DFT results

AgBa$_{2}$Li$_{2}$AsTe$_{2}$ (space group P3m1), neutral vacant Te site / r²SCAN+rVV10 / vacancy-induced Δμ$_{tot}$: 1.02 Bohr magnetons
BiBa$_{2}$O$_{4}$ (space group I4/mmm), neutral vacant O site / DFT (r2SCAN) / vacancy-induced Δμ$_{tot}$: 0.00 Bohr magnetons
Al$_{2}$MnO$_{4}$ spinel (space group Fd$\bar{3}$m), neutral vacant O site / r²SCAN+U / vacancy-induced Δμ$_{tot}$: 0.00 Bohr magnetons
Rh$_{2}$NiTi (space group P6$_{3}$/mmc), neutral vacant Ti site / DFT (r2SCAN) / vacancy-induced Δμ$_{tot}$: 0.79 Bohr magnetons
Ga$_{2}$Ca$_{3}$As$_{2}$S$_{2}$ (space group R$\bar{3}$m), neutral vacant S site / DFT (r2SCAN) / vacancy-induced Δμ$_{tot}$: 0.00 Bohr magnetons
BaNiO3 (barium nickel trioxide) (space group No. 166), neutral V_O / r²SCAN+U / vacancy-induced Δμ$_{tot}$: 2 Bohr magnetons
Al$_{4}$Zr$_{2}$C$_{5}$ (space group R$\bar{3}$m), neutral vacant Al site / DFT (r2SCAN) / vacancy-induced Δμ$_{tot}$: 0.00 Bohr magnetons
CoLi$_{3}$N$_{2}$ (space group Ibam), neutral vacant N site / DFT (r2SCAN) / vacancy-induced Δμ$_{tot}$: 1 Bohr magnetons
NiGeO$_{6}$H$_{6}$ (space group P2$_{1}$), neutral vacant O site / r²SCANh / vacancy-induced Δμ$_{tot}$: 0.00 Bohr magnetons
α-EuB$_{2}$O$_{4}$, neutral vacant B site / DFT (r2SCAN) / vacancy-induced Δμ$_{tot}$: -3 Bohr magnetons
NaSr7Al4Nb4O24 (space group P-43m), neutral O vacancy / DFT (r2SCAN) / vacancy-induced Δμ$_{tot}$: 0.00 Bohr magnetons
AlPd$_{5}$Ni$_{4}$Ti$_{2}$ (space group P4/mmm), neutral vacant Ti site / DFT (LDA) / vacancy-induced Δμ$_{tot}$: 0.00 Bohr magnetons
Ca3AsN (space group Pnma), neutral N vacancy / DFT (r2SCAN) / vacancy-induced Δμ$_{tot}$: 0.00 Bohr magnetons
LiAlTe2 (space group I-42d), neutral Al vacancy / r²SCAN+rVV10 / vacancy-induced Δμ$_{tot}$: 1 Bohr magnetons
SnBe$_{4}$BaO$_{7}$ (space group P6$_{3}$mc), neutral vacant O site / r²SCAN+rVV10 / vacancy-induced Δμ$_{tot}$: 0.00 Bohr magnetons
Cu21W11Se4S40 (space group P1), neutral Cu vacancy / DFT (r2SCAN) / vacancy-induced Δμ$_{tot}$: 0.00 Bohr magnetons
LiScZr2N4 (space group R-3m), neutral N vacancy / DFT (r2SCAN) / vacancy-induced Δμ$_{tot}$: 0.00 Bohr magnetons
W2MoTe6 (space group Cm), neutral Te vacancy / r²SCAN+rVV10 / vacancy-induced Δμ$_{tot}$: 0.00 Bohr magnetons
Ga$_{11}$Os$_{25}$Hf$_{19}$ (space group I4), neutral vacant Ga site / DFT (r2SCAN) / vacancy-induced Δμ$_{tot}$: 0.00 Bohr magnetons
Al$_{5}$Ga$_{2}$Co$_{8}$Y$_{9}$ (space group Pm), neutral vacant Y site / DFT (r2SCAN) / vacancy-induced Δμ$_{tot}$: 0.89 Bohr magnetons
BiAg$_{2}$Y$_{5}$ (space group I4/mcm), neutral vacant Bi site / DFT (r2SCAN) / vacancy-induced Δμ$_{tot}$: 0.00 Bohr magnetons
TaScN$_{2}$ (space group P6$_{3}$/mmc), neutral vacant N site / DFT (r2SCAN) / vacancy-induced Δμ$_{tot}$: 0.00 Bohr magnetons
Ru$_{13}$Ti$_{8}$Ge$_{7}$ (space group R3m), neutral vacant Ti site / DFT (r2SCAN) / vacancy-induced Δμ$_{tot}$: -6.35 Bohr magnetons
Cu2CdSnSe3S (space group Cm), neutral Cu vacancy / DFT (r2SCAN) / vacancy-induced Δμ$_{tot}$: 0.00 Bohr magnetons